First-principles data

According to r²SCAN, Y2Pt4InAl (P-3m1, No. 164) has an electronic DOS in a window of about ±0.2 eV centered on the Fermi energy of 0.506 states/eV per atom.
At the r²SCAN level, Ta2Nb (P-3m1, No. 164) shows an electronic DOS in a window of about ±0.2 eV centered on the Fermi energy of 1.226 states/eV per atom and a mean Fermi speed of 4.039 10⁵ m/s.
At the DFT-LDA level, the (001) surface of Mg2Zr2Zn (I4/mmm) (10.3 Å film) shows an electronic DOS in a window of about ±0.2 eV centered on the Fermi energy of 0.777 states/eV per atom.
At the r²SCAN level, the (110) MnRhCoSi surface (F-43m, No. 216) (6.1 Å thick film) shows an electronic DOS in a window of about ±0.2 eV centered on the Fermi energy of 0.487 states/eV per atom, a spin polarization around the Fermi energy of 15.59 % and a largest single-site spin moment (m_max) of 3.948 μB.
According to HSE, the (100) surface of ScRhAu2 (I4/mmm) (7.8 Å film) has an electronic DOS in a window of about ±0.2 eV centered on the Fermi energy of 0.327 states/eV per atom.
According to WC, Hf2ZrIn3 (Cmmm, No. 65) has an electronic DOS in a window of about ±0.2 eV centered on the Fermi energy of 0.669 states/eV per atom.
At the optB86b-vdW level, YScGe2 (Pmc21, No. 26) shows an electronic DOS in a window of about ±0.2 eV centered on the Fermi energy of 0.491 states/eV per atom.
According to GGA-PBEsol, the (11-20) PtNi3 surface (R-3m, No. 166) (3.9 Å thick film) has an electronic DOS in a window of about ±0.2 eV centered on the Fermi energy of 1.812 states/eV per atom, a spin polarization around the Fermi energy of -71.71 % and a largest single-site spin moment (m_max) of 0.871 μB.